DFT results

H₂Se adsorbed on hydroxylated monoclinic ZrO₂(-111) with 4.5 × 10¹⁴ bridging OH per cm², molecularly adsorbed at 0.75 per nm² by r2SCAN+rVV10 (remark: at best metastable, as a reacted form is lower in r2SCAN+rVV10) → minimum Se-Zr distance between adsorbate Se and surface Zr 3.06 Å, largest change in Se-H bond length on adsorption 0.022 Å
acid dissociation [Sb(C₂H₄NO₂)(OH)₂(H₂O)] ⇌ [Sb(C₂H₄NO₂)(OH)₃]⁻ + H⁺ in water, ligand, in any protonation state: glycinate by LC-ωPBE-D3(BJ)/SMD//B3LYP-D4 with no outer waters and a literature proton hydration energy (remark: the same calculation in ωB97M-V/SMD missed its lab check; the method's mean absolute error on like measurements is 4.1 log units) → pKa value at 25 °C 10.7
MoSe₂/WSe₂/MoSe₂ trilayer with AbA BcB CaC stacking (bottom to top), atomic planes listed from the bottom, A/B/C for anions, layers strained to share one in-plane unit cell by DFT-LDA (remark: not checked against measurements; the LDA lacks long-range dispersion) → binding energy per pair of adjacent layers 12.66 meV/Å^2
amorphous HfO₂ with 6.7 OH/nm², reaction [C4H9S]* + MoO2Cl2 → Cl* + [C4H9S]MoO2Cl at a full inhibitor layer of butanethiol (bound by BuSH + OH* → C4H9S* + H2O; 3.3 per nm²), supercell area 1.19 nm², p_gas = 10 Pa by transition-state theory on rev-vdW-DF2//r2SCAN+rVV10 (remark: not checked against measurements; from a constrained structure, not a true saddle; one patch of a glass that a learned potential made; the constraint may raise the top; the products lie above the transition state; with estimated vibrations) → Arrhenius Ea of the reaction from the adsorbed state at 400 °C 0.61 eV, log10 k_fwd (k_fwd in s⁻¹, adsorbed reactant) at 400 °C 8.6, log10 of the reaction probability per surface collision at 400 °C -1.9
amorphous In-Ga-Zn oxide (In:Ga:Zn = 2:1:3), Ga atom (bonded to 4 O; 3.99 Å from the defect) at interstitial H (charge -1; as a hydroxyl; nearest metals Zn at 2.4 Å, Zn at 2.5 Å, In at 2.6 Å, In at 2.6 Å and In at 2.7 Å) by DFT (r2SCAN) (remark: such values missed their lab check; a learned potential made the glass; metals trap two of the electrons, and in HSE06 such forms are almost never as stable as charge +1; includes a lasting rearrangement of the glass) → ⁷¹Ga C_Q -13.9 MHz, EFG asymmetry parameter η 0.56
Ru(0001), with a full layer of H in fcc hollows, C atom (in C2H2F3O2; bonded to H, 2 O and C) of reacted CF3COOH (turned into C2H2F3O2 (with H from the slab, on Ru)), coverage 0.99 per nm² by r2SCAN+rVV10 (remark: other products may be lower) → bond distance R(C–H) 1.10 Å, min. C-O bond distance 1.38 Å, maximum bond distance r_max(C–O) 1.41 Å, r(C-C) 1.53 Å, height above the topmost non-hydrogen atom of the adsorbate-free surface 2.9 Å
ScCl₃ + AlH(CH₃)₂ → ScHCl₂ + Al(CH₃)₂Cl (gas-phase ligand exchange) by collision-limit rate theory on r2SCAN-D4//ωB97X-D3(BJ) (remark: not checked against measurements; no saddle was found, and the real rate may be far lower; the pair may be trapped as a complex) → log10 k∞ at 100 °C (upper limit, k∞ in cm³ molecule⁻¹ s⁻¹) -16.3, log10 k∞ at 200 °C (upper limit, k∞ in cm³ molecule⁻¹ s⁻¹) -14.6, log10 k∞ at 300 °C (upper limit, k∞ in cm³ molecule⁻¹ s⁻¹) -13.5, log10 k∞ at 400 °C (upper limit, k∞ in cm³ molecule⁻¹ s⁻¹) -12.7
L10 TiAl(101) / 7 atomic planes of Ta-terminated rock-salt TaN(111) / L10 TiAl(101) junction, lowest layer named first, shared in-plane supercell holding 8:13:8 surface cells, peak strain 1.2%, angle between close-packed rows across the lower interface 14°, across the upper 14°, metal on both sides oriented alike by PBEsol + Landauer transport (remark: the same calculation in r2SCAN missed its lab check on sharp joins of pure metals; an idealized interface; its magnetic state is unsure) → Sharvin-corrected specific resistance 2.47 fΩ m², R̄ 68.3 %, ballistic Landauer conductance per unit area 0.2771 ×10¹⁵ S/m²
Be-doped GaAs (F-43m, 6.25% of Ga sites substituted, 1.4×10²¹ cm⁻³), neutral dopants arranged periodically, fixed undoped r2SCAN cell, without spin-orbit interaction by TASK on r2SCAN geometries (remark: the same calculation in HSE06 missed its lab check) → ΔEBM (pristine host, rigid-band model, equal hole density) 0.637 eV, optical effective mass of the undoped host at the same hole concentration in the rigid-band approximation 0.425 mₑ, unscreened plasma energy Ep for an equal density of holes in the frozen band structure of the undoped crystal 2.11 eV
OSiO* -> SiO* + O* on PtSi(011) with Si termination, in the b < a < c setting by harmonic transition-state theory on rev-vdW-DF2 (remark: this method missed its lab check on barriers; the surface itself rearranges) → base-10 logarithm of the per-site reverse rate constant in s⁻¹ at 300 °C and unit coverages 11.1
Si(001)-(2×1):H with one Ga atom in the nearest like top-layer position not directly bonded to the reaction site, which is itself not part of the H coverage, reaction SiH2Cl2(g) → SiH2Cl* + Cl* (dissociative adsorption) at the two atoms of one dimer (bare Si and bare Si), no hydrogen adsorbed on gallium, 2.36 nm^2 supercell by rev-vdW-DF2//r2SCAN+rVV10 (remark: r2SCAN+rVV10 missed its lab check on barriers) → activation energy from the adsorbed state 0.12 eV, apparent activation energy (TS relative to the separated reactants) -0.36 eV, reverse activation barrier Ea(rev) 1.91 eV, energetic span δE, max(Ej − Ei) with state j after state i 0.12 eV
In-Ga-Zn oxide (amorphous, 3:1:2 metal atomic ratio), O atom (bonded to 3 In and 1 Zn at 1.93 to 2.25 Å), sample 3, generated by quenching, no defect introduced by LAK on r2SCAN geometries (remark: such values missed their lab check; a learned potential made the glass) → ¹⁷O quadrupolar coupling constant C_Q 2.69 MHz
germanium (Ge) (space group Fd-3m), interstitial Pd at the intrinsic stacking fault on (111), defect charge of 0 by r2SCAN (VASP) (remark: not checked against measurements; the reference site may not be converged) → E_seg at the most favorable fault site, negative for attraction to the fault -0.223 eV
amorphous InGaZnO4 of low density (5.24 g/cm³), O atom (bonded to 1 In, 1 Ga and 2 Zn at 1.85 to 2.16 Å), defect-free, quenched sample 2 by DFT (r2SCAN) (remark: such values missed their lab check; a learned potential made the glass; the sign means little, as η is near 1) → ¹⁷O quadrupolar coupling constant C_Q 2.66 MHz, EFG asymmetry parameter η 0.91
Si cluster model Si(SiH₃)₂F-SiH₃ undergoing Si-Si oxidation by aqueous peroxyacetic acid, 1 M etchant, +3 explicit H2O, multi-step oxidation by PBE0-D3(BJ)/SMD//B3LYP-D4 (remark: this method missed its lab check; in ωB97M-V/SMD it lies below a neighboring minimum, so is no barrier from that side) → G(TS1) − ΣG(isolated reactants) at 25 °C (Si–O bond formation and 2 H transfers) 44.1 kJ/mol
gaseous CH2=C=O, name: ketene by ωB97X-D3(BJ) → distance between bonded carbon and hydrogen atoms 1.080 Å, internuclear separation R(C–C) 1.311 Å, distance between bonded carbon and oxygen atoms 1.158 Å
neutral Al atom interacting with a neutral Bi atom in vacuum, zero of energy at infinitely separated atoms, lowest electronic state obtained by scalar-relativistic Hartree-Fock (remark: not checked against measurements; lacks spin-orbit coupling, which matters here) → interatomic potential energy U(r) at r = 1 Å 140.3 eV, interatomic potential energy U(r) at r = 1.1 Å 91.64 eV, interatomic potential energy U(r) at r = 1.2 Å 61.35 eV, interatomic potential energy U(r) at r = 1.3 Å 41.89 eV, interatomic potential energy U(r) at r = 1.4 Å 28.97 eV, interatomic potential energy U(r) at r = 1.5 Å 20.16 eV
single-layer CuInP₂S₆ with the CuInP₂S₆ structure, at -4% biaxial strain, uniform polarization reversal at fixed lattice, at the transition state by r2SCAN+rVV10 (remark: not checked against measurements) → Cu-S distance (Cu with 6 neighbors) 2.52 Å, In-S distance (In with 6 neighbors) 2.61 Å
the reaction SiF3CH3* → SiF2CH3* + F* on Si-terminated MnP-type RhSi(011) (axes b < a < c) by harmonic transition-state theory on optB88-vdW//rev-vdW-DF2 (remark: the same calculation in rev-vdW-DF2 missed its lab check on barriers) → log10(kf/s⁻¹) at 200 °C 3.6, log10(kf/s⁻¹) at 300 °C 5.0, log10(kf/s⁻¹) at 400 °C 6.0, base-10 logarithm of the per-site reverse rate constant in s⁻¹ at 300 °C and unit coverages 0.3, log10 of the reaction probability per gas-surface collision at 300 °C -7.1
release of N,N'-dimethylacetamidinate from adsorbed Al(Me-amd)(C₂H₅) as Me-amd*, leaving Al(C₂H₅)*, on Al/Rh-terminated RhAl(110), Me-amd: N,N'-dimethylacetamidinate by optB88-vdW//rev-vdW-DF2 (remark: this method puts whole depositions too far uphill) → energy of reaction with all species adsorbed separately 0.30 eV
gas-phase reaction AlH(CH3)2 → AlH(CH2) + CH4 by RPBE//PBE0-D3(BJ) (remark: not checked against measurements) → reaction enthalpy at 298 K 232.4 kJ/mol
an intermediate of the gas-phase ligand exchange ZrCl4 + BH3 → ZrHCl3 + BH2Cl, singlet, with both the old and the new bonds by ωB97X-D3(BJ) → distance between the B and Cl atoms that become bonded in the reaction 1.93 Å, Mayer bond order of the B–Cl bond formed in the reaction 0.81
tantalum trialuminide (Al₃Ta) (space group I4/mmm), TiAl3-type (D0_22), 0.2 at.% Ta-rich by RPBE + dilute-defect thermodynamics (remark: the same calculation in r2SCAN missed its lab check on diffusion in compounds; a lower path may exist) → total effective activation energy (vacancy formation plus migration) for diffusion perpendicular to the c axis by Ta vacancies at 300 °C 5.99 eV, effective Ea of diffusion by the divacancy mechanism at 300 °C, basal plane, sum of formation and migration energies 5.28 eV
(-7 -4 5)/(1 -2 1) asymmetric boundary (misorientation angle 90°) in CuAl₂ (θ) by r2SCAN + Landauer transport (remark: this method missed its lab check on pure metals' clean boundaries) → Sharvin-corrected specific resistance 0.855 fΩ m², electron reflection coefficient R (mean), (-7 -4 5) side incidence 45.5 %, electron reflection coefficient R (mean), (1 -2 1) side incidence 44.5 %, ballistic Landauer conductance per unit area 0.5258 ×10¹⁵ S/m²
amorphous TiO2 with 4.1 OH per nm², carrying the product of O-H* + MoF6 → O-MoF5* + HF (with that O pulled off the surface in the product's settled form), reaction MoOF5* + H2 → MoHF5(OH)*, 1.46 nm² cell, gas at 10 Pa by transition-state theory on optB88-vdW//r2SCAN+rVV10 (remark: not checked against measurements; one patch of a glass that a learned potential made; the precursor's own reaction is doubtful; the product can fall back, so it assumes a further step that takes 1 s; the reference surface relaxed to a lower form; with estimated vibrations) → log10 of the net rate per site in s⁻¹ at 150 °C, ignoring competing reactions -24.4, log10 of the net rate per site in s⁻¹ at 250 °C, ignoring competing reactions -21.8, log10 of the net rate per site in s⁻¹ at 350 °C, ignoring competing reactions -20.1, log10 of the net rate per site in s⁻¹ at 450 °C, ignoring competing reactions -18.9
clean W(110), surface W atom (bonded to 10 W, and to O of the adsorbate; level with the adsorbate-free surface's top heavy atom; one of 4 alike) beside reacted O2 (split into 2 × O (on W)), θ = 0.88 nm⁻² by r2SCAN+rVV10 (remark: other products may be lower) → shortest W-W bond distance 2.66 Å, longest W-W bond distance 3.20 Å, substrate–adsorbate bond distance d(W–O) 2.04 Å
HZO (HfZrO₄) (space group P2₁), Ge dopant on a Hf site, atomically ordered alloy by hybrid DFT (HSE06) (remark: the carriers may be the host's own; a charge may not be stable; the host's gap may be too narrow) → (2+/0) charge transition level above the VBM 0.97 eV, (2+/0) charge transition level below the CBM 4.78 eV
HfHF₃⁻(g) → HfHF₂(g) + F⁻(g) by ωB97M-V//ωB97X-D3(BJ) (remark: not checked against measurements) → energy change on dissociation at 0 K 4.00 eV
(2×1) reconstruction of clean Si(001), band of the symmetric Ge-H stretch of GeH3 bonded to Si (one mode per cell) at the reacting site after the step GeH4(g) → GeH3* + H* (at the two atoms of one dimer (bare Si and bare Si)), 2.4 nm² surface cell by DFT (PBEsol) (remark: not checked against measurements; the product may have lower forms; rough, from few k-points) → IR intensity per cell summed over both in-plane directions 68 km/mol
amorphous In-Ga-Zn oxide (In:Ga:Zn = 3:2:1), O atom (neighbours Zn at 2.02 Å (which has 4 O), In at 2.20 Å (5 O), In at 2.26 Å (4 O), In at 2.28 Å (6 O); 2.2 Å from the defect) at an O vacancy (charge +1; the missing O was bonded to 3 In and 1 Ga; nearest metals In at 1.6 Å, Ga at 2.0 Å, In at 2.5 Å, In at 2.7 Å and Zn at 3.3 Å) by HSE06 on r2SCAN geometries (remark: not checked against measurements; a learned potential made the glass; it may ionize in a larger cell; this form is never the stable one in HSE06) → ¹⁷O isotropic hfcc -108 MHz, ¹⁷O hyperfine principal value (smallest in magnitude) -104 MHz, oxygen-17 principal hyperfine parameter A of intermediate magnitude -105 MHz, ¹⁷O hyperfine principal value (largest in magnitude) -115 MHz
the reaction CH2OH* → HCHO* + H* on Al-terminated γ-TiAl(110) by harmonic transition-state theory on RPBE//rev-vdW-DF2 → log10(kf/s⁻¹) at 200 °C 6.9, log10(kf/s⁻¹) at 300 °C 7.9, log10(kf/s⁻¹) at 400 °C 8.6, base-10 logarithm of the per-site reverse rate constant in s⁻¹ at 300 °C and unit coverages -0.2
Mo–Cl bond scission in MoCl* to give Mo* and Cl* on I-modified Mo(110) (6.2 I adatoms per nm²), supercell area of 1.12 nm² by RPBE//rev-vdW-DF2 (remark: this method puts whole depositions too far uphill) → energy of reaction with all species adsorbed separately -0.11 eV